{"compound": "CdCl2-type nickelous chloride", "method": "PBE+U", "total (electronic + ionic) dielectric constant": 5}